compound & symmetry & system & method & remark & result & measured \\
\hline
Al2 Ge1 O7 Si1 & Cm & (010) face, 3.9 Å slab & r2SCAN & - & ionization potential 6.0 eV & - \\
PtS2 (platinum disulfide) & - & neutral Pt vacancy (V_Pt) in a sheet, 36-atom cell, Pt-rich growth conditions & MACE-MPA-0 (machine-learned potential) & - & defect formation energy 4.0 eV & - \\
Cu2O (cuprous oxide) & Pn-3m & (111) face, 9.8 Å slab & PBE & - & calculated band gap 0.6 eV & bulk Cu2O (cuprite, Pn-3m): band gap 2.17 eV \\
BeSnAs2 & R3m & - & LDA & - & energy of formation -0.1 eV per atom & - \\
SnSi7Ge8 & F-43m & - & RPBE & - & hole mass (harmonic mean over directions) 0.155 m_e & - \\
L12 Pd3Pt & - & - & AM05 & doubtful: it includes the strain energy of another functional's geometry & energy of mixing from Pd and Pt in the Fm-3m structure -20.67 meV/atom & - \\
Sb2Se3 & Pnma & sheet, 3 layers & PBE+D3 & - & electron affinity 4.5 eV & Sb2Se3 (Pnma): electron affinity 4.15 eV \\
In2Te5 (diindium pentatelluride) & I4/m & (100) face, 12.0 Å slab & PBEsol & - & electron affinity 4.4 eV & - \\
S2 Se2 Sn1 Zr1 & - & two-dimensional structure & LDA & - & energy of mixing from ZrSnSe4 and ZrSnS4 as such sheets 17.15 meV/atom & - \\
Ti3C2Ge & P63/mmc & - & SCAN & - & density of states within about 0.4 eV of the Fermi level 0.303 states/eV per atom & - \\
Mo4S6TeSe & - & sheet & LDA & - & mean electron mass 0.49 electron masses & - \\
Hf1 O8 Si2 Sn1 & Cmmm & - & SevenNet-l3i5 (machine-learned potential) & - & volume 10 Å³ per atom & - \\
cubic cesium hexafluoroaluminate & - & (110) face, 6.5 Å slab & PBE0@PBE & - & calculated smallest direct gap 7.514 eV & - \\
As2 Ge2 Te5 & P-3m1 & Bi replacing Te (Bi_Te) (next to 6 Ge), site fraction 1/20 & rev-vdW-DF2 & - & lattice constant a 4.135 Å; mean distance from the doped site to its 6 nearest neighbours 2.950 Å; change in volume per atom -0.931 % & - \\
Ca3 O8 P2 & R-3m & neutral Ca vacancy (V_Ca) (10-fold site), 52-atom simulation cell, with respect to the elemental phases & PBEsol & - & defect formation energy 9.2 eV & - \\
Al5 As2 P2 Sb1 & Imm2 & (010) face, 6.0 Å slab & PBEsol & - & work function 5.0 eV & - \\
ScGeSbTe4 & R3m & - & rev-vdW-DF2 & - & energy of formation -0.3 eV per atom & - \\
TaNb2N3 & Amm2 & (010) surface, 8.9 Å film & rev-vdW-DF2 & - & density of states within about 0.2 eV of the Fermi level 0.535 states/eV per atom & - \\
VMo3Te2S6 & Pm & - & r²SCAN+D3(BJ) & - & volume 20 Å³ per atom & - \\
Al1 B1 P2 & R3m & (11-20) face, 3.5 Å slab & PBE+D3 & - & electron affinity 4.1 eV & - \\
Al1 Ga3 In4 P8 & P3m1 & - & RPBE & - & mean electron mass 0.13 electron masses & - \\
TiSb2 (titanium diantimonide) & I4/mcm & (101) face, 10.8 Å slab & PBEsol & - & work function 4.3 eV & - \\
monoclinic zirconia & P21/c & (010) face, 7.9 Å slab & rigid-ion Morse (force field) & - & surface energy 3.8 J/m² & ZrO2 (monoclinic, P21/c): mean surface energy 1.9 J/m² (surface enthalpy, derived from calorimetric data) \\
příbramite (copper antimony diselenide) & - & (010) face, 10.1 Å slab & PBEsol & - & ionization potential 4.8 eV & CuSbSe2 (Pnma): ionisation energy 4.88 eV (hydrazine solution-processed film) \\
Mo1 N2 W1 & Imm2 & (100) face, 7.2 Å slab & r2SCAN & - & density of states within about 0.2 eV of the Fermi level 0.565 states/eV per atom & - \\
Ag2 Cu1 Sn1 & P21/m & (010) face, 9.1 Å slab & PBEsol & - & surface energy 0.8 J/m² & - \\
C5 Ge1 Si5 Sn1 & P3m1 & neutral Si vacancy (V_Si) (site 4 of 5), 36 atoms/cell & PBEsol & - & density of states within about 0.4 eV of the Fermi level 0.226 states/eV per atom & - \\
As1 Ga1 Ni2 & Pmn21 & (100) face, 6.9 Å slab & LDA & doubtful: it includes the strain energy of another functional's geometry & surface energy 1.6 J/m² & - \\
MnPdGe & P-62m & Fe substituting for Mn, 1 in 9 & PBEsol & - & substitution energy 0.3 eV & - \\
zinc-blende cadmium selenide & F-43m & (110) face, 4.3 Å slab & PBE0@PBE & - & ionization potential 6.6 eV & CdSe (phase not stated): ionisation energy 6.62 eV (single crystal, (110) face, 1x1 surface) \\
Al1 As2 In4 Sb3 & R3m & (11-20) face, 4.5 Å slab & HSEsol & - & ionization potential 5.4 eV & - \\
C1 N2 Nb2 Ta1 & Immm & (001) face, 14.2 Å slab & PBE & - & work function 3.4 eV & - \\